Calculated properties

Formula; Space group; Case; Theory; Remark; Result; observed
Zr4CN3; Pm-3m, No. 221; -; r²SCAN+D3(BJ)-ATM+SOC; -; mean density of states in a window of roughly ±0.2 eV centred on EF 0.278 states/eV per atom; -
ScAlN2; P4/mmm; +0.8% biaxial strain in the (100) plane; DFT (PBEsol); -; "strain energy 2.109 meV atom⁻¹; avg. in-plane stress (+ = tension) 4.196 GPa"; -
VReSe4; -; ultrathin sheet; DFT (PBEsol); -; computed smallest direct gap 1.187 eV; -
Nb3WC4; Pm-3m, No. 221; -; DFT (PBEsol); -; computed energy gap 0.00 eV; -
Hf2Zr3TaN6; P3m1, No. 156; -3% equibiaxial strain in (0001); DFT-LDA; -; mean density of states in a window of roughly ±0.4 eV centred on EF 0.311 states/eV per atom; -
Ge2Sb2S5; Cm, No. 8; +2% biaxial (001) strain at constant perpendicular cell length; r2SCAN meta-GGA; -; "strain energy 5.307 meV atom⁻¹; avg. in-plane stress (+ = tension) 1.188 GPa"; -
TlBiS2; R-3m, No. 166; -0.75% equibiaxial strain in (0001); DFT (PBE); -; "unit cell dimension a 4.125 Å; length of lattice vector c 22.49 Å; ρ_calc 7.177 g/cc; average nearest-neighbor distance 2.949 Å; minimum first-shell distance around Tl 3.220 Å; first-shell Tl bond distance (max.) 3.220 Å"; unstrained TlBiS2 (R-3m): a = 4.1, c = 21.9 Å (x-ray diffraction)
ZrSnSe4; -; ultrathin sheet, strained +0.75% along both in-plane axes; r2SCAN meta-GGA; -; "average nearest-neighbor distance 2.701 Å; vertical distance between the top and bottom atoms 3.119 Å; minimum first-shell distance around Zr 2.698 Å; first-shell Zr bond distance (max.) 2.759 Å"; -
Ga2AlSbAs2; P3m1, No. 156; -; DFT (PBE); without LO-TO splitting; highest phonon wavenumber at q = 0 (without LO–TO splitting) 354 cm^-1; -
β-LiPb; Pm-3m; -3.6% uniaxial strain along [110]; revPBE; -; "mean density of states in a window of roughly ±0.2 eV centred on EF 0.371 states/eV per atom; Fermi velocity averaged over the Fermi surface 12.87 10⁵ m/s; strain energy 3.423 meV atom⁻¹; stress along the uniaxial loading direction (positive for tension) -1.646 GPa"; -
PdPtGeSi; Pm; -2.4% uniaxial strain along [001]; DFT (PBE); -; computed energy gap 0.00 eV; -
In6AlAs7; Cm, No. 8; -; r2SCAN meta-GGA; -; direction-averaged hole mass mh (harmonic mean) 0.069 m_e; -